Computed values

Formula	Space group	Functional	Colour CIELAB (L*)	Colour CIELAB (a*)	Colour CIELAB (b*)	Colour CIELAB (C*)
trigonal ordered Ba0.25Sr0.75Mg2	P3m1, trigonal	r²SCAN	85	7	4	8
monoclinic Sr2RhZn2	C2/m, monoclinic	r²SCAN	80	-2	3	3
trigonal ordered Hf0.5Ti1.5C	P-3m1, trigonal	r²SCAN	67	4	-4	6
monoclinic Sr2Pd6In	C2/m, monoclinic	r²SCAN	78	1	1	2
orthorhombic Zr4PdC2	Cmcm, orthorhombic	r²SCAN	71	3	5	5
orthorhombic TaW5	Cmmm, orthorhombic	r²SCAN	79	2	2	3
AgAu2GeTe4	I-42m	r2SCAN+rVV10	60	-3	-8	9
orthorhombic Sc2Ni3Si5	Cmc21, orthorhombic	r²SCAN	78	-1	-1	1
Ta5Mo3	P2/m	r²SCAN	79	0.00	2	2
ZrFe4Cu	F-43m	r²SCAN	81	-2	7	7
PtAg3	P4/mmm	r²SCAN	84	1	8	8
orthorhombic Ti2TaW	Imma, orthorhombic	r²SCAN	76	2	1	3
orthorhombic Ti5Au2Si2	Cmce, orthorhombic	r²SCAN	77	2	1	2
tetragonal Ba2Pt4AgGa3	P-4m2, tetragonal	r²SCAN	77	2	7	8
Li2ZrGeTe4	P2/m	r2SCAN+rVV10	66	8	-3	9
orthorhombic NiCuZn2	Pmmn, orthorhombic	r²SCAN	78	5	0.00	5
cubic YMgPtAu	F-43m, cubic	r²SCAN	82	4	20	20
monoclinic Mg8Ni2In	C2/m, monoclinic	r²SCAN	89	-1	0.00	1
rhombohedral As8Te9	R-3m, rhombohedral	r2SCAN+rVV10	91	-1	-2	2
cubic Sr6Ge2ON	Fm-3m, cubic	r2SCAN+rVV10	60	-4	-5	6
tetragonal La2NiAuN	P4/mmm, tetragonal	r²SCAN	78	-3	7	8
Zr2Co2Si	C2/c	r²SCAN	80	1	7	7
orthorhombic RhCuZn3	Cmcm, orthorhombic	r²SCAN	78	3	9	9
hexagonal La2IrPdP2	P-6m2, hexagonal	r²SCAN	65	13	-4	14